{"formula": "Mg2 O3 Zn1", "sg": "P3̄m1", "case": "(101̄2) facet", "xc": "the study of adsorption in HSE06 (starting from r2SCAN's structures)", "adsorption energy of OH by HSE06 [eV]": 2.13}
{"formula": "O8 Pr2 Sb1 V1", "sg": "I4̄m2", "case": "(100) facet", "xc": "the study of adsorption in HSE06 (starting from r2SCAN's structures)", "adsorption energy of OH by HSE06 [eV]": 2.27}